When SbSO (I4/mmm) is calculated with DFT (LDA), the electronic DOS in a window of about ±0.2 eV centered on the Fermi energy is 0.106 states/eV per atom. When LaZnIn (P63mc) is calculated with DFT-r2SCAN, the electronic DOS in a window of about ±0.2 eV centered on the Fermi energy is 0.130 states/eV per atom. We ran DFT-HSE06 on Au4Mg3 (Immm) and found that its electronic DOS in a window of about ±0.2 eV centered on the Fermi energy is 0.257 states/eV per atom. When Re3Se2Te4 (P-6m2) is calculated with DFT (LDA), the electronic DOS in a window of about ±0.2 eV centered on the Fermi energy is 1.079 states/eV per atom and the maximum atom-resolved spin moment is 0.001 μB. We ran DFT-PBEsol on Ti5Cu3Co2 (P3m1) and found that its electronic DOS in a window of about ±0.2 eV centered on the Fermi energy is 1.120 states/eV per atom, its spin polarization near EF is -9.55 % and its maximum atom-resolved spin moment is 0.574 μB. We ran rev-vdW-DF2 on alpha-Sn (Fd-3m) and found that its electronic DOS in a window of about ±0.2 eV centered on the Fermi energy is 0.088 states/eV per atom. We ran DFT-PBEsol on Mo4Co3Ir (Pmm2) (at 4 GPa) and found that its electronic DOS in a window of about ±0.2 eV centered on the Fermi energy is 0.904 states/eV per atom. When Ca2Ag (P-62m) is calculated with SCAN (remark: doubtful), the electronic DOS in a window of about ±0.2 eV centered on the Fermi energy is 0.604 states/eV per atom. We ran HSE12 on Ti5Se4 (I4/m) (at 5 GPa) and found that its electronic DOS in a window of about ±0.2 eV centered on the Fermi energy is 0.459 states/eV per atom. When cubic perovskite BaNbO3 ((111) biaxial strain, ε = +1%) is calculated with WC, the electronic DOS in a window of about ±0.2 eV centered on the Fermi energy is 0.256 states/eV per atom. We ran DFT-r2SCAN on Ta3Cr4 (I4/mmm) and found that its electronic DOS in a window of about ±0.2 eV centered on the Fermi energy is 0.800 states/eV per atom, its arithmetic mean of the Voigt and Reuss shear moduli is 72.04 GPa, its E_VRH is 196.2 GPa, its C11 is 406.6 GPa, its C12 is 147.4 GPa and its C13 is 155.0 GPa. We ran N12 on 2H-niobium disulfide and found that its electronic DOS in a window of about ±0.2 eV centered on the Fermi energy is 0.925 states/eV per atom. When WNb2S3Se3 (P3m1) is calculated with r²SCAN+D3(BJ), the electronic DOS in a window of about ±0.2 eV centered on the Fermi energy is 0.533 states/eV per atom. We ran HLE17 on Cu2GeTe3 (copper germanium telluride) (Imm2) and found that its electronic DOS in a window of about ±0.2 eV centered on the Fermi energy is 0.152 states/eV per atom. When Mn3Fe (P63/mmc) is calculated with DFT-r2SCAN, the electronic DOS in a window of about ±0.2 eV centered on the Fermi energy is 1.207 states/eV per atom. We ran DFT-PBEsol on Zr6VSb2 (P-62m) and found that its electronic DOS in a window of about ±0.2 eV centered on the Fermi energy is 0.771 states/eV per atom, its arithmetic mean of the Voigt and Reuss shear moduli is 51.31 GPa, its E_VRH is 134.2 GPa, its C11 is 182.7 GPa, its C12 is 106.2 GPa and its C13 is 82.49 GPa. We ran DFT-r2SCAN on CaMnAlIn2 (P4/mmm) (in the BaMnAlIn2 lattice) (remark: doubtful) and found that its electronic DOS in a window of about ±0.2 eV centered on the Fermi energy is 0.391 states/eV per atom and its maximum atom-resolved spin moment is 2.512 μB. We ran DFT (LDA) on RhCu3 (I4/mmm) (+2.4% [100]/[001] shear strain) and found that its electronic DOS in a window of about ±0.2 eV centered on the Fermi energy is 0.675 states/eV per atom and its Fermi velocity averaged over the Fermi surface is 2.214 10⁵ m/s. We ran DFT-HSE06 on Ba2Ag3Se2P2 (I4/mmm) and found that its electronic DOS in a window of about ±0.2 eV centered on the Fermi energy is 0.151 states/eV per atom. When IrNi7 (Fm-3m) is calculated with WC, the electronic DOS in a window of about ±0.2 eV centered on the Fermi energy is 1.787 states/eV per atom, the spin polarization near EF is -47.11 % and the maximum atom-resolved spin moment is 0.800 μB. We ran r²SCAN+rVV10 on BeFe2Si (P4/mmm) and found that its electronic DOS in a window of about ±0.2 eV centered on the Fermi energy is 0.733 states/eV per atom, its Fermi velocity averaged over the Fermi surface is 3.570 10⁵ m/s, its spin polarization near EF is -72.24 % and its maximum atom-resolved spin moment is 0.736 μB. When TaSe2 (R-3m) (+2.4% uniaxial strain along [1-100]) is calculated with vdW-DF2, the electronic DOS in a window of about ±0.2 eV centered on the Fermi energy is 0.750 states/eV per atom, the Fermi velocity averaged over the Fermi surface is 3.678 10⁵ m/s, the energy difference ΔE with respect to the unstrained lattice is 3.896 meV/atom and the applied uniaxial stress (σ > 0 for tension) is 1.991 GPa. We ran DFT (LDA) on PdCu (R-3m) and found that its electronic DOS in a window of about ±0.2 eV centered on the Fermi energy is 0.445 states/eV per atom and its Fermi velocity averaged over the Fermi surface is 6.654 10⁵ m/s. When MnN2Se2 (P-3m1) is calculated with r²SCAN+rVV10, the electronic DOS in a window of about ±0.2 eV centered on the Fermi energy is 0.127 states/eV per atom, the spin polarization near EF is 94.99 % and the maximum atom-resolved spin moment is 3.330 μB.